Computed values

formula  space group  functional  states at Fermi level with spin-orbit coupling [per eV per atom]
K5Bi2F12  No. 12  DFT (r2SCAN)  0.22
LaIn3Bi2  No. 15  r2SCAN+rVV10  0.49